With PET-OMat-S (machine-learned potential), we obtain for Au3 Co3 Cu2 Sc8 (No. 139) an E_f of -0.47 eV/atom.